{"formula": "Hf6MnAsP", "sg": "P-6", "case": "AFM, alternating (0001) planes", "xc": "DFT-PBEsol", "average DOS within approximately ±0.4 eV of the Fermi level [states/eV per atom]": 0.827}
{"formula": "Cu6InGe", "sg": "P4/mmm", "xc": "DFT-PBEsol", "mean atomic volume [Å³ per atom]": 13}
{"formula": "K2TeBrCl5", "sg": "I4mm", "xc": "DFT-HSE06", "computed lowest direct bandgap [eV]": 3.425}
{"formula": "LaMnSbO6", "sg": "P312", "case": "at a pressure of 9 GPa", "xc": "PBEsol+U", "mean atomic volume [Å³ per atom]": 12}
{"formula": "LaFCl2", "sg": "P6_3/mmc", "case": "biaxial ε_∥ = -1.6%, (0001) plane", "xc": "rev-vdW-DF2", "remark": "doubtful: two programs disagree under rev-vdW-DF2", "computed lowest direct bandgap [eV]": 4.420}
{"formula": "ordered Hg0.25Cd0.75S", "sg": "R3m", "xc": "GAM", "harmonic average of the effective mass of holes over crystal directions [m₀]": 0.300}
{"formula": "Ba2Sc2O5", "sg": "Pbam", "case": "at a pressure of 4 GPa", "xc": "RS-DDH", "computed lowest direct bandgap [eV]": 4.921, "median optical excitation energy [eV]": 10.59}
{"formula": "vanadium ditelluride", "sg": "P6_3mc", "case": "at a pressure of 0.5 GPa", "xc": "DFT (LDA)", "remark": "doubtful", "maximum local spin moment [μ_B]": 0.000}
{"formula": "TaBe2", "sg": "Fd-3m", "xc": "DFT-PBEsol", "ΔH_f [eV atom⁻¹]": -0.2}
{"formula": "C14H22Cl2Cu2N4O2", "sg": "P-1", "case": "at a pressure of 4 GPa", "xc": "PBEsol+D3(BJ)", "computed bandgap energy [eV]": 0.9}
{"formula": "MgAuSb", "sg": "P6_3/mmc", "xc": "PET-OMat-S (machine-learned potential)", "mean atomic volume [Å³ per atom]": 24}
{"formula": "Ag2ZnSnS2Te2", "sg": "Aem2", "xc": "DFT (LDA)", "remark": "doubtful: it includes the strain energy of another functional's geometry", "ΔH_f [eV atom⁻¹]": -0.2}
{"formula": "TaVNi12In2", "sg": "I4/mmm", "xc": "PET-OMat-S (machine-learned potential)", "mean atomic volume [Å³ per atom]": 12}
{"formula": "MgZrN2", "sg": "P3m1", "xc": "DFT-r2SCAN", "mean atomic volume [Å³ per atom]": 13}
{"formula": "ordered NbVSi2As1.5P0.5", "sg": "I4mm", "xc": "MS1", "mean atomic volume [Å³ per atom]": 15}
{"formula": "Mg5HgSTe5", "sg": "Pmm2", "case": "in the Cd5HgSTe5 lattice", "xc": "DFT-HSE06", "computed lowest direct bandgap [eV]": 1.935, "harmonic average of the effective mass of holes over crystal directions [m₀]": 0.506}
{"formula": "Li2TeI6", "sg": "R-3", "xc": "optB88-vdW", "mean atomic volume [Å³ per atom]": 36}
{"formula": "NiPdPt6Ge4", "sg": "Pm", "xc": "DFT-PBEsol", "length of lattice vector a [Å]": 6.668, "lattice parameter b [Å]": 3.361, "lattice parameter c [Å]": 8.018, "theoretical density [g cm⁻³]": 15.03, "average distance from each atom to its closest neighbor [Å]": 2.443, "∠(a, c) of the conventional cell [deg]": 91.39}
{"formula": "La2LuSn2", "sg": "Immm", "case": "on the lattice of La2ScSn2", "xc": "DFT-PBEsol", "Debye temperature from elastic constants [K]": 235.0}
{"formula": "KYHfTiO6", "sg": "F-43m", "case": "at 8 GPa", "xc": "DFT-HSE06", "computed lowest direct bandgap [eV]": 3.898, "harmonic average of the effective mass of holes over crystal directions [m₀]": 1.162}
{"formula": "Ge3SnSeTe3", "sg": "R3m", "xc": "r2SCAN0+SOC", "computed bandgap energy [eV]": 1.2}
{"formula": "Ca2TaO3", "sg": "Immm", "case": "at 4 GPa", "xc": "revTPSS", "average DOS within approximately ±0.2 eV of the Fermi level [states/eV per atom]": 0.383}
{"formula": "tricalcium tungstate", "sg": "P2_1/c", "xc": "DFT-r2SCAN", "remark": "doubtful", "harmonic average of the effective mass of holes over crystal directions [m₀]": 4.001}
{"formula": "Hf2Ni4ZnGa", "sg": "P-3m1", "xc": "PET-OMat-S (machine-learned potential)", "mean atomic volume [Å³ per atom]": 14}